Calculations on PbAlTe₃ (P3̄1m) with r2SCAN+rVV10 yield a lowest zone-center optical phonon frequency (negative if imaginary) of -38.20 1/cm.
Calculations on PtSbSe (Pmn2₁) with PBEsol yield a lowest zone-center optical phonon frequency (negative if imaginary) of 66.62 1/cm, a λep of 0.510 and an electron mean free path (EMFP) at 300 K of 5.654 nm.